Simulation summary

HSE06+BSE predicts that the (110) surface of beryllium hydride (BeH2) (I-42d) (5.6 Å film) has a binding energy E_bind of the lowest momentum-direct exciton of 2.432 eV and an energy of the first bright exciton of 3.227 eV.